{"formula": "Ti3C2Ge", "sg": "P63/mmc", "case": "Sn substituting for Ge, 1 in 8", "xc": "PBEsol", "DOS near E_F (about ±0.4 eV) [states/eV per atom]": 0.301}
{"formula": "WMoSe2Te2", "sg": "P3m1, no. 156", "xc": "optB88-vdW", "theoretical largest energy gap near the Fermi level [eV]": 0.409, "theoretical occupied-unoccupied gap [eV]": 0.409}
{"formula": "wurtzite CdSe (10-10)", "case": "14.9 Å thin film", "xc": "HSE06@PBE", "theoretical direct band gap [eV]": 1.829, "experiment": "bulk CdSe (P63mc): band gap 1.7 eV (bulk)"}
{"formula": "Al3AsSb2 (11-20)", "sg": "P3m1, no. 156", "case": "6.4 Å thin film", "xc": "PBE", "CBM depth below vacuum [eV]": 4.82}